Simulation summary

Calculations on a complex of germanium on a lattice site and zinc on a lattice site (GeSi–ZnSi) in diamond cubic Si in #227 (charge +1, spin 3/2, about C3v symmetry, nucleus: Si with 4 Si at 2.36 Å, 5.95 Å from the atom with the most spin, mean of 6 alike) with HSE06 (remark: the ground state is unsure; probably depends on the cell's size; sensitive to the k-mesh) yield a spin density integrated over the atom's Voronoi cell of 0.033 electrons, a l = 0 projected spin population in the atom's PAW sphere of 0.001 electrons, an integrated p spin density inside the atomic PAW sphere of 0.015 electrons and a d contribution to the site's PAW-sphere spin magnetisation of 0.001 electrons.